Calculated properties

[r²SCAN+rVV10] KHg2AlBr4 in P1: effective mass of electrons = 0.81 mₑ
[r²SCAN+rVV10] La4RhIrTe2 in P2/m: reflectance at 450 nm = 46 %, reflectance at 550 nm = 39 %, reflectance at 633 nm = 36 %, reflectance at 650 nm = 34 %
[hybrid DFT (HSE06)] C12H12CoN8 in P2_1/c: theoretical energy band gap = 3.48 eV
[DFT (r2SCAN)] BaLaAu3 in Cmcm: product of resistivity and electron mean free path along the least favourable axis = 40.3 ×10⁻¹⁶ Ω m²
[DFT (r2SCAN)] Li2Cd2O3 in C2/m: average Bader volume of Li = 2.9 Å^3, average Bader volume of Cd = 15.9 Å^3, average Bader volume of O = 15.0 Å^3
[r²SCAN+rVV10] InPSe3S in P1: second-order elastic constant C11 = 42.9 GPa, second-order elastic constant C12 = 8.8 GPa, second-order elastic constant C13 = 23.5 GPa, second-order elastic constant C22 = 37.2 GPa, second-order elastic constant C23 = 22.3 GPa, second-order elastic constant C33 = 35.5 GPa
[r²SCAN+U] NaMo3O8 in C2/m: heat of formation = -2.03 eV/atom
[DFT (r2SCAN)] Yb2Mn12P7 in P-6: Yb 5d contribution to N(E_F) in states per eV per Yb atom = 0.35, Yb 4f contribution to N(E_F) in states per eV per Yb atom = 0.76, Mn 3d contribution to N(E_F) in states per eV per Mn atom = 0.60, P 3p contribution to N(E_F) in states per eV per P atom = 0.11
[DFT (r2SCAN)] SbO(PO4) in Fddd: effective mass of electrons = 0.49 mₑ
[DFT (r2SCAN)] Nb2V2GeSi in P4mm: D(E_F) = 0.41 per eV per atom
[DFT (r2SCAN)] Na2HfSe2S in C2/m: hole effective mass along the a axis = 0.36 mₑ, effective hole mass parallel to b = 1.8 mₑ, hole effective mass perpendicular to the ab plane = 2.2 mₑ
[DFT (r2SCAN)] Ti3IrGa2 in C2/c: plasma frequency = 2.21 eV, rms band velocity at the Fermi level = 1.98 ×10⁵ m/s, ρλ = 22.8 ×10⁻¹⁶ Ω m², lowest free-carrier plasma energy = 2.08 eV, maximum Drude plasma frequency = 2.27 eV, figure of merit ρλ along the optimal transport axis = 21.9 ×10⁻¹⁶ Ω m²
[DFT (r2SCAN)] NaAgRhF6 in P4_2nm: occupation n_4d per Ag atom = 9.7, Ag 4d-band center vs. E_F (occupied states) = -1.75 eV, occupation n_4d per Rh atom = 6.8, Rh 4d-band center vs. E_F (occupied states) = -2.92 eV, occupation n_2p per F atom = 5.6, F 2p-band center vs. E_F (occupied states) = -4.31 eV
[DFT (r2SCAN)] CrCoGe in P6_3/mmc: occupation n_3d per Cr atom = 5.1, Cr 3d-band center vs. E_F (occupied states) = -2.40 eV, occupation n_3d per Co atom = 8.0, Co 3d-band center vs. E_F (occupied states) = -1.83 eV, occupation n_4s per Ge atom = 1.4, Ge 4s-band center vs. E_F (occupied states) = -9.83 eV
[r²SCAN+rVV10 shifted to the HSE06 gap] SbNH3F6 in C2/c: direct absorption edge (α = 1 μm⁻¹) = 7.69 eV, theoretical excess of the optical onset over the energy gap = 0.21 eV, direct absorption edge (α = 10 μm⁻¹) = 8.07 eV, optical absorption coefficient for vertical transitions at a wavelength of 589 nm = 0.00 per μm, photovoltaic efficiency limit of a 0.5 μm film from direct optical transitions = 0.0 %
[DFT (r2SCAN)] Ca2MgAu2Ga3 in Cm: average Bader volume of Ca = 14.1 Å^3, average Bader volume of Mg = 8.0 Å^3, average Bader volume of Au = 30.7 Å^3, average Bader volume of Ga = 22.2 Å^3